DFT results

At the HSE06 hybrid DFT level, InBi (P-6m2) (remark: doubtful: it relaxed to a cell whose proportions differ from the given one's by over 8%) shows a DOS within ~0.2 eV of E_F of 0.446 states/eV per atom and a Fermi-surface average of v_F of 12.04 10⁵ m/s.
According to vdW-DF3-opt2, PtTe₅ (Cmmm) has a DOS within ~0.2 eV of E_F of 0.326 states/eV per atom.
At the DFT (PBEsol) level, LiNbO3-type FeTiO₃ shows a DOS within ~0.2 eV of E_F of 0.479 states/eV per atom, a spin polarization near E_F of -100 % and a highest spin moment of any atom of 3.387 Bohr magnetons. In experiments on FeTiO3 (R-3), the ordered moment is 4 μB (for Fe, approximate, neutron diffraction).
According to HSE06 hybrid DFT, V₃Nb (P4/nmm) has a DOS within ~0.2 eV of E_F of 1.025 states/eV per atom.
At the DFT (PBEsol) level, BiSnInPd₃ (R3) (remark: doubtful) shows a DOS within ~0.2 eV of E_F of 0.396 states/eV per atom.
At the MN15-L level, Al₃Ga₂NSb₄ (R3m) shows a DOS within ~0.2 eV of E_F of 0.094 states/eV per atom.
At the PBEsol+SOC level, Zr2Ta3NbN2 (P4mm) (+1.6% biaxial strain in the (001) plane) shows a DOS within ~0.2 eV of E_F of 0.632 states/eV per atom.
At the TASK level, Ru₃Mo₂Co (P-6m2) (at the lattice parameters of WMo₂Ru₃) shows a DOS within ~0.2 eV of E_F of 0.872 states/eV per atom, a spin polarization near E_F of -19.09 % and a highest spin moment of any atom of 2.117 Bohr magnetons.
At the r2SCAN-L level, ScTi3Si2 (Fmm2) shows a DOS within ~0.2 eV of E_F of 0.854 states/eV per atom.
According to r2SCAN meta-GGA, Ti4MoAl3 (P4/mmm) has a DOS within ~0.2 eV of E_F of 0.672 states/eV per atom.
At the r2SCAN+rVV10 level, NbCr3C4 (Fmm2) shows a DOS within ~0.2 eV of E_F of 0.409 states/eV per atom.
At the rVV10 level, mitrofanovite Pt₃Te₄ (R-3m) shows a DOS within ~0.2 eV of E_F of 0.359 states/eV per atom.
According to LAK, Pd₃TeSe₅ (R3) has a DOS within ~0.2 eV of E_F of 0.383 states/eV per atom.
At the MS2 level, PbAuSb (F-43m) (at the lattice parameters of AuSnSb) shows a DOS within ~0.2 eV of E_F of 0.289 states/eV per atom and a Fermi-surface average of v_F of 7.359 10⁵ m/s.
According to r2SCAN meta-GGA, Pt3Cu2 (R-3m) has a DOS within ~0.2 eV of E_F of 0.758 states/eV per atom.
According to DFT (PBEsol), Cu₃Mo₄ (Fmmm) has a DOS within ~0.2 eV of E_F of 0.620 states/eV per atom, an isotropic shear modulus μ (Hill approximation) of 51.47 GPa, a Young's modulus (Voigt–Reuss–Hill average) of 143.6 GPa, a Poisson's ratio (Voigt–Reuss–Hill average) of 0.395, a longitudinal sound speed in the polycrystalline material of 5.454 km/s and a transverse acoustic velocity v_T in polycrystalline form of 2.272 km/s.